Simulation summary

At the a mean-field microkinetic model on optB88-vdW//rev-vdW-DF2 (worse than guessing on published processes) level, thermal ALD of Ru on Ru(0001) from Ru(acac)2(CO)2, then HCHO (doses: 10 Pa for 2 s then 100 Pa for 10 s, with 5 s purges, acac: acetylacetonate) (remark: this model missed its lab check; the model has no sink for the precursor's carbon, so any that stays limits growth; no growth of Ru, with solid C favoured; that may be false, as this functional puts deposition too far uphill) shows a net number of Ru atoms deposited per unit area per cycle at 100 °C of 0.00 atoms/nm², a net number of Ru atoms deposited per unit area per cycle at 200 °C of 0.00 atoms/nm² and a net number of Ru atoms deposited per unit area per cycle at 400 °C of 0.11 atoms/nm².